{"compound": "a Si vacancy near the interface of nitrided SiO2 on 4H-SiC(11-20)", "system": "2.2 Å into the 4H-SiC from interface 1", "method": "HSE06", "remark": "one site in one model; a nearby site is lower; a lower state of another sort isn't counted; this method missed its lab check", "transition level above valence band of 4H-SiC (-2/-3) [eV]": 2.94}